Computed values

[DFT-LDA] Ga3Al4As7 (Cm), neutral As vacancy (site 7 of 7), 42-atom cell, from the pure elements (remark: doubtful: it includes the strain energy of another functional's geometry): formation energy E_f = 4.2 eV
[DFT (r2SCAN)] B1 ZrN, neutral N self-interstitial (N(i)), 32-atom supercell, Zr-rich conditions: formation energy E_f = 6.6 eV
[MACE-MPA-0 (machine-learned potential)] triclinic Ga3Al3P5As (P1, no. 1), neutral P self-interstitial (P(i)), 24-atom cell, μi = μi(pure element): formation energy E_f = 2.9 eV
[revPBE] normal spinel MgGa2O4, neutral O self-interstitial (O(i)), 28-atom cell, μi = μi(pure element) (remark: doubtful: it includes the strain energy of another functional's geometry): formation energy E_f = 2.8 eV
[r2SCAN+D3(BJ)] orthorhombic Mo3WS8 (Imm2, no. 44), neutral Mo self-interstitial (Mo(i)), 24-atom cell, μi = μi(pure element) (remark: doubtful: the cells may differ in a second way, such as a distortion that only some of them made, so their differences needn't come from the stated change): formation energy E_f = 2.4 eV
[PBEsol+D3(BJ)] InAlSb2 (I-42d), neutral In-on-Sb antisite, 32-atom cell, from the pure elements (remark: doubtful: it includes the strain energy of another functional's geometry): formation energy E_f = 1.4 eV
[DFT (r2SCAN)] cubic LuGa3 (Pm-3m, no. 221), neutral Lu on the Ga site (LuGa), 32-atom supercell, Ga-rich conditions (remark: doubtful): formation energy E_f = 2.6 eV
[DFT-LDA] Sn2S3Se (P3m1), neutral Se vacancy, 24-atom cell, from the pure elements: formation energy E_f = 1.4 eV
[PET-MAD-S 1.6 (machine-learned potential)] tetragonal ZrAl3, neutral Al vacancy defect (VAl) (site 2 of 3), 40-atom supercell, Al-rich conditions: formation energy E_f = 2.1 eV
[DFT (PBE)] tetragonal HfZrCN (P4/mmm, no. 123), neutral Hf vacancy defect (VHf), 32-atom cell, μi = μi(pure element) (remark: doubtful: it includes the strain energy of another functional's geometry): formation energy E_f = 4.5 eV
[DFT-LDA] fluorite CaF2, neutral F self-interstitial (F(i)), 24-atom supercell, Ca-rich conditions: formation energy E_f = 7.2 eV
[PBE+D4] Cd2ZnSeTe2 (P3m1), neutral Te vacancy (next to 1 Cd and 3 Zn), 24-atom cell, from the pure elements: formation energy E_f = 2.8 eV
[PET-MAD-S 1.6 (machine-learned potential)] trigonal GaAl5N3As3 (P3m1, no. 156), neutral N self-interstitial (N(i)), 48-atom cell, μi = μi(pure element): formation energy E_f = 2.9 eV
[DFT (PBE)] C15 ZrV2, neutral vanadium vacancy defect (Va(V)), 24-atom supercell, Zr-rich conditions (remark: doubtful: it includes the strain energy of another functional's geometry): formation energy E_f = 2.0 eV
[optB86b-vdW] rhombohedral HfZrC2 (R-3m, no. 166), neutral Hf vacancy defect (VHf), 28-atom cell, μi = μi(pure element) (remark: doubtful: it includes the strain energy of another functional's geometry): formation energy E_f = 9.5 eV
[DFT (r2SCAN)] cubic Li2AuGe (F-43m, no. 216), neutral Li vacancy defect (VLi) (next to 4 Ge and 4 Li), 32-atom cell, μi = μi(pure element): formation energy E_f = 1.0 eV
[WC] hexagonal MoWS4 (P-6m2, no. 187), neutral Mo self-interstitial (Mo(i)), in-plane strain: -1% biaxial, plane: (0001), cell size: 24 atoms, μi = μi(pure element) (remark: doubtful: it includes the strain energy of another functional's geometry): formation energy E_f = 2.5 eV
[DFT (PBE)] trigonal In3P2As (P3m1, no. 156), neutral In vacancy defect (VIn) (next to 3 As and 1 P), 24-atom cell, μi = μi(pure element) (remark: doubtful): formation energy E_f = 3.2 eV
[DFT (PBE)] trigonal SnGe13Si2 (P3m1, no. 156), neutral H interstitial (H(i)), 64-atom cell, μi = μi(pure element): formation energy E_f = 1.2 eV
[BLYP] trigonal TaMoN2 (P-3m1, no. 164), neutral Ta vacancy defect (VTa), 36-atom cell, μi = μi(pure element) (remark: doubtful: it includes the strain energy of another functional's geometry): formation energy E_f = -0.3 eV
[PBE+D3(BJ)] trigonal Mo2SSe3 (P3m1, no. 156), neutral Se vacancy defect (VSe) (site 2 of 3), 24-atom cell, μi = μi(pure element): formation energy E_f = 3.0 eV
[PET-OMat-S (machine-learned potential)] antifluorite Rh2P, neutral P vacancy defect (VP), 24-atom supercell, Rh-rich conditions: formation energy E_f = 2.7 eV
[DFT (r2SCAN)] Ga2AsSb (P3m1), neutral Ga-on-As antisite, 36-atom cell, from the pure elements: formation energy E_f = 1.6 eV
[PET-OMat-S (machine-learned potential)] reidite (ZrSiO4) (I41/a, no. 88), neutral Si vacancy defect (VSi), 24-atom cell, μi = μi(pure element): formation energy E_f = 13.3 eV